DFT results

At the rev-vdW-DF2 on r2SCAN+rVV10 geometries level, one CO2 molecule in densified form of amorphous SiO<sub>2</sub> (bottleneck of one cell, ring = 9 Si + 9 O, d(bottleneck center–nearest atom) = 1.95 Å in the unperturbed host, guest–host d<sub>min</sub> = 2.35 Å for C···O) (remark: not checked against measurements; the glass is a bond-switching model) shows an activation energy for permeation, from the gas phase to the top of the easiest path through the glass of 1.53 eV and a migration barrier from the lowest-energy site to the highest saddle point on the most favorable path through the glass of 1.67 eV.
According to DFT (r2SCAN), an O atom (neighbours Ga at 1.80 Å (which has 4 O), Zn at 1.86 Å (4 O), In at 2.18 Å (6 O); 2.37 Å from the defect) at interstitial H (charge 0; as H on metal; nearest metals Zn at 1.9 Å, In at 2.7 Å, Ga at 2.9 Å, Ga at 3.2 Å and In at 3.2 Å) in InGaZnO<sub>4</sub> in the amorphous phase (remark: a learned potential made the glass; the structure isn't a minimum in HSE06; this form is never the stable one in HSE06) has an integrated s spin density within the atom's PAW sphere of 0.005 electrons and a p-orbital spin population in the atom's PAW sphere of 0.123 electrons.